First-principles data

The 11 O atoms (those within 4 Å of the defect) at an O vacancy holding one H (charge +1; as H on metal; the missing O was bonded to 2 In and 1 Zn; nearest metals Zn at 1.8 Å, In at 2.1 Å, Zn at 2.7 Å, In at 2.7 Å and Zn at 2.9 Å) in indium zinc oxide (amorphous, 1 In per 3 Zn) was studied in r2SCAN (remark: not checked against measurements; a learned potential made the glass; includes a lasting rearrangement of the glass; without the cell's charged background, about 0.2 eV higher per unit of positive charge), where its mean initial-state O 1s binding-energy shift (relative to the same atoms without the defect) equals 0.06 eV.
Within ωB97X-D3(BJ), gaseous SiHFCl2⁺ (doublet, cation of: dichlorofluorosilane) is found to have a Hirshfeld spin population on the F atom of 0.00 and a Hirshfeld spin population on each Cl atom of 0.49.
Within transition-state theory on optB88-vdW//r2SCAN+rVV10, bis(cyclopentadienyl)dihydridomolybdenum adsorbed on a-MoO₃ surface (4.1 OH nm⁻²) representing the native oxide of molybdenum (cell footprint 1.46 nm², gas pressure set to 10 Pa) (remark: not checked against measurements; one patch of a glass that a learned potential made) is found to have a log10 of the equilibrium fractional coverage by the intact molecule, ignoring reactions (250 °C) of 0.0.
SiCl₃SiClSiCl₃⁻ formation by electron attachment to gas-phase Si₃Cl₈ with loss of a neutral chlorine atom (parent molecule: octachlorotrisilane) was studied in r2SCAN-D4//ωB97X-D3(BJ) (remark: not checked against measurements), where its thermochemical threshold energy at 0 K equals 1.07 eV.
Within LDA, a stack of MoSe2, WSe2 and WSe2 (bottom to top) in AbA BcB CbC stacking (atomic planes listed from the bottom, A/B/C for anions, layers strained to share one in-plane unit cell) (remark: not checked against measurements) is found to have a valence band maximum relative to the vacuum above of -5.135 eV and a conduction band minimum relative to the vacuum above of -4.147 eV.
Within r2SCAN, an O atom (bonded to 2 In and 1 Ga; 3.15 Å from the defect) at interstitial H (charge -1; as H on metal; nearest metals In at 1.7 Å, Zn at 2.8 Å, Ga at 3.6 Å and Ga at 3.8 Å) in low-density a-InGaZnO₄ model with ρ = 4.75 g·cm⁻³ (remark: such values missed their lab check; a learned potential made the glass; usually not the lowest form at this charge) is found to have a quadrupole coupling C_Q of ¹⁷O of 5.40 MHz and a field-gradient asymmetry η of 0.41.
Within ωB97M-V/SMD//B3LYP-D4 with 12 explicit outer waters, the aqueous half-reaction [CoF2(H2O)4]⁺ + e⁻ ⇌ [CoF2(H2O)4] (remark: the method's mean absolute error on like measurements is 0.19 V) is found to have a standard reduction potential vs SHE of 1.68 V.
Within rev-vdW-DF2 on r2SCAN+rVV10 geometries, one Ta atom on a perfect, vacancy-free 1H-WS₂ ML sheet (freestanding) (remark: the same calculation in r2SCAN+rVV10 missed its lab check) is found to have an energy relative to the free atom (at the transition state for passing through) of -0.34 eV.